With PET-OMAD-S (machine-learned potential), we obtain for Sr3PBr3 (space group Pm-3m, cubic) an energy of formation of -1.91 eV per atom. With PET-OMat-S (machine-learned potential), we obtain for Ta2Ru2IrCo3 (space group C2/m) a lowest optical phonon at the zone centre (negative if imaginary) of 74.93 cm⁻¹. Calculations on Zn2SrTeO6 (space group R-3, rhombohedral) with PBEsol yield a static permittivity of 11.7. With HSE06, we obtain for Ag5Al (space group P4/mmm) a density of states within about 0.2 eV of the Fermi level of 0.245 states/eV per atom. Calculations on ZnMg4Se5 (space group I-4m2, tetragonal) with PBEsol yield a static permittivity of 7.8. With r2SCAN, we obtain for PtNb2Ta2 (space group Cm, monoclinic) (+2.4% uniaxial strain parallel to [010]) a lowest optical phonon at the zone centre (negative if imaginary) of 95.37 cm⁻¹. With LDA, we obtain for NiPtFe (space group I4mm, tetragonal) a net moment of 1.17 μB per atom. With r2SCAN, we obtain for YGe2 (space group P6/mmm, hexagonal) a density of 6.019 g/cm³, a mean distance to the nearest neighbour of 2.742 Å, a lattice constant a of 4.361 Å, a lattice constant c of 3.922 Å and a mean distance from the Ge site to its 3 nearest neighbours of 2.518 Å. As measured, it has a = 3.935, c = 4.139 Å (AlB2 type). Calculations on HfTaW4C4 (space group P2/m) with PBEsol yield a longitudinal speed of sound in a polycrystal of 5.837 km/s, a transverse speed of sound in a polycrystal of 3.184 km/s and an elastic Debye temperature of 462.7 K. With r2SCAN, we obtain for Mg3Ti4Al (space group P4/mmm) (on the lattice of Mg3Sc4Al) (remark: doubtful: two programs disagree under PBEsol) a largest spin moment on one atom of 1.175 μB. With r2SCAN, we obtain for alpha-W2C (space group P-3m1, trigonal) a density of states within about 0.2 eV of the Fermi level of 0.456 states/eV per atom, a mean Fermi velocity of 7.081 10⁵ m/s, a Drude plasma energy (mean over directions) of 7.225 eV, a Drude plasma energy (in the basal plane) of 6.629 eV, a Drude plasma energy (along c) of 8.289 eV and a resistivity times mean free path, ρλ (mean over directions) of 7.260 10⁻¹⁶ Ω m². With PET-OMat-S (machine-learned potential), we obtain for CuIrHf (space group Cmcm, orthorhombic) (-1.6% equibiaxial strain in (010)) an energy relative to the unstrained cell of 6.898 meV/atom and a mean in-plane stress, positive in tension of -4.378 GPa.